Simulation summary

| crystal | space group | system | theory | remark | three-axis average of the transverse orbital MR at a field-mean free path product of 100 T nm [%] | three-axis average of the transverse orbital MR at a field-mean free path product of 1000 T nm [%] | longitudinal orbital MR ratio [ρ(B) − ρ(0)]/ρ(0) at Bℓ = 100 T nm, three-axis mean [%] | longitudinal orbital MR ratio [ρ(B) − ρ(0)]/ρ(0) at Bℓ = 1000 T nm, three-axis mean [%] |
|---|---|---|---|---|---|---|---|---|
| LaRhGe2 | Cmcm | r2SCAN structure, axes c < a < b | PBEsol + Boltzmann transport with a constant mean free path | not checked against measurements | 2.2 | 47 | 0.95 | 21 |
| Mo2Ni6P3 | Pmmn | r2SCAN structure, axes a < c < b | r2SCAN + spin-orbit coupling + Boltzmann transport with a constant mean free path | not checked against measurements | 3.1 | 72 | 1.0 | 17 |
| MoNiP2 | P63/mmc | r2SCAN structure | LAK + Boltzmann transport with a constant mean free path | not checked against measurements | 1.4 | 60 | 0.63 | 12 |
| FeSi-type AuBe | - | r2SCAN structure | r2SCAN + Boltzmann transport with a constant mean free path | not checked against measurements | 1.9 | 61 | 0.90 | 24 |
| AuTl2 | I4/mcm | r2SCAN structure | PBEsol + Boltzmann transport with a constant mean free path | not checked against measurements | 3.2 | 78 | 1.4 | 22 |
| Ca5Cu2Cd | I4/mcm | r2SCAN structure | r2SCAN + spin-orbit coupling + Boltzmann transport with a constant mean free path | not checked against measurements | 6.1 | 130 | 3.3 | 50 |
| SrNi2P4 | Fddd | r2SCAN structure, axes a < b < c | LAK + Boltzmann transport with a constant mean free path | not checked against measurements | 2.0 | 57 | 0.70 | 17 |
| L10 MgIn | - | r2SCAN structure | r2SCAN + spin-orbit coupling + Boltzmann transport with a constant mean free path | not checked against measurements | 0.94 | 24 | 0.28 | 5.4 |
| Mo2RuB2 | Pnnm | r2SCAN structure, axes c < a < b | HSE06 + Boltzmann transport with a constant mean free path | not checked against measurements | 3.4 | 64 | 2.0 | 27 |
| LaPt4In | F-43m | r2SCAN structure | r2SCAN + spin-orbit coupling + Boltzmann transport with a constant mean free path | not checked against measurements | 1.7 | 51 | 0.90 | 29 |
| ScIr3B4 | P63/m | r2SCAN structure | LAK + Boltzmann transport with a constant mean free path | not checked against measurements | 3.1 | 98 | 0.88 | 13 |
| rock-salt YSe | Fm-3m | r2SCAN structure | LAK + Boltzmann transport with a constant mean free path | not checked against measurements; the lattice has imaginary phonons at 295 K in one or more functionals | 0.69 | 12 | 0.35 | 3.0 |